Within r²SCAN, La2RhPtIn4 (Amm2) is found to have an interband ε2 (0.5 eV) of 67, an interband ε2 (0.75 eV) of 30, an interband ε2 (1 eV) of 20, an interband ε2 (1.25 eV) of 22, an interband ε2 (1.5 eV) of 22 and an interband ε2 (2 eV) of 23.
Within r²SCAN, Li2Sn5 (P4/mbm) is found to have a unscreened plasma energy of free electrons of 7.64 eV, a least unscreened plasma energy over polarisations of 7.56 eV, a lowest plasmon of 14.14 eV, a plasmonic quality −ε1/ε2 at 633 nm of 2.0, a sunlight absorbed by an opaque piece of 13 % and a daylight through a 10 nm film of 18 %.
Within r²SCAN, Li8Zn2Ge3 (R-3c) is found to have a bulk modulus of 41 GPa.
Dy3Mn3Ga2Si (P-62m) was studied in r²SCAN, where its mean Bader charge (Dy) equals 1.44 e, its mean Bader charge (Mn) equals 0.11 e, its mean Bader charge (Ga) equals -1.56 e and its mean Bader charge (Si) equals -1.52 e.
Rb2K6Au2O (P-31m) was studied in r²SCAN, where its interband ε2 (0.5 eV) equals 19, its interband ε2 (0.75 eV) equals 16, its interband ε2 (1 eV) equals 6.6, its interband ε2 (1.25 eV) equals 5.5, its interband ε2 (1.5 eV) equals 2.8 and its interband ε2 (2 eV) equals 0.92.
Sn5Se4 (P21/c) was studied in r2SCAN+rVV10, where its hole mass (at 18° from a) equals 0.29 m_e, its hole mass (along b) equals 0.31 m_e and its hole mass (at 18° from the normal to the ab plane) equals 0.43 m_e.
Sr3ScZr2As6 (C2/m) was studied in r2SCAN+rVV10, where its volume equals 25 Å³/atom.
The 99Ru Mössbauer spectrum of AgBi2RuO6 (R3) was studied in r²SCAN, where its isomer shift against Ru metal (Ru) equals -0.04 mm/s, its quadrupole coupling (Ru) equals 0.14 mm/s, its field gradient Vzz (Ru) equals 1.86 ×10²¹ V/m² and its field gradient's asymmetry (Ru) equals 0.15.
Ba2CaCuGa2F14 (C2/c) was studied in r2SCAN+U, where its other spins edge below the valence band top equals 0.48 eV and its other spins edge above the conduction band bottom equals 2.69 eV.
Within r²SCAN, NaAg2RhF6 (R-3) is found to have a formation energy of -1.8 eV/atom.
Rb3DyV2O8 (P-3m1) was studied in r2SCAN shifted to the HSE06 gap, where its refractive index at 589 nm (across c) equals 1.84 and its refractive index at 589 nm (along c) equals 1.90.
Within r²SCAN, Ca3Ni6PdPt2 (R-3m) is found to have a sizes of spin moments (with spin-orbit coupling, Ni) of 0.54 μB, a sizes of spin moments (with spin-orbit coupling, Pt) of 0.16 μB and a net spin moment (with spin-orbit coupling) of 3.01 μB per formula unit.
Sc2HfZrAs4 (P2/m) was studied in r²SCAN, where its elastic constant (C44) equals 89.2 GPa, its elastic constant (C55) equals 88.3 GPa, its elastic constant (C66) equals 70.0 GPa, its elastic constant (C15) equals -28.9 GPa, its elastic constant (C25) equals 29.2 GPa and its elastic constant (C35) equals 0.2 GPa.
CoAlAm3S7 (P6_3) was studied in r²SCAN, where its states at Fermi level with spin-orbit coupling equals 0.87 per eV per atom.
Within r2SCAN+U, Ba4Y2Cu6NiO15 (Cm) is found to have a states at the Fermi level per eV per atom of its element (Ba 5d) of 0.014, a states at the Fermi level per eV per atom of its element (Y 4d) of 0.005, a states at the Fermi level per eV per atom of its element (Cu 3d) of 0.15, a states at the Fermi level per eV per atom of its element (Ni 3d) of 0.068 and a states at the Fermi level per eV per atom of its element (O 2p) of 0.19.
Within r²SCAN, NiRuAl2 (P4/mmm) is found to have a states at the Fermi level of 0.33 per eV per atom.
Within r²SCAN, Sr2AgF6 (P-1) is found to have an electron density of states mass of 6.7 m_e, an effective density of conduction states at 300 K of 4.3e+20 per cm³, a distance to the next conduction band of its spin of 3.99 eV, a distance to the conduction bottom of the other spin of 3.97 eV, a hole mass of 7.7 m_e and a hole density of states mass of 5.2 m_e.
Within r2SCAN+rVV10, C14H18N4O3 (P-1) is found to have a mean Bader basin volume (C) of 8.8 Å³, a mean Bader basin volume (H) of 5.7 Å³, a mean Bader basin volume (O) of 13.8 Å³ and a mean Bader basin volume (N) of 16.4 Å³.
VWMo (Cm) was studied in r²SCAN, where its states at Fermi level with spin-orbit coupling equals 0.50 per eV per atom.
Within r²SCAN, NiZn2In (Cmcm) is found to have a wavelength (dip in reflectance) of 520 nm and a reflectance (dip in reflectance) of 59 %.
Cs2UBr6 (Fm-3m) was studied in r2SCAN+U, where its formation energy equals -1.9 eV/atom.
Sr3Mg4In4 (Immm) was studied in r²SCAN, where its mean interband ε2 from 800 to 2500 nm equals 23.
AlSbO4 (Pnc2) was studied in r²SCAN, where its gap slope with pressure equals 44.7 meV/GPa, its computed gap slope with log volume equals -9.92 eV, its computed least direct gap slope with log volume equals -10.3 eV and its hydrostatic bulk modulus equals 222 GPa.
Within r2SCAN+U, MgTaMoO6 (P4_2nm) is found to have an electrons per atom (filled shells, Ta 5d) of 2.3, a band centre from the valence band top (filled shells, Ta 5d) of -4.79 eV, an electrons per atom (filled shells, Mo 4d) of 3.4, a band centre from the valence band top (filled shells, Mo 4d) of -4.45 eV, an electrons per atom (filled shells, O 2p) of 5.0 and a band centre from the valence band top (filled shells, O 2p) of -3.45 eV.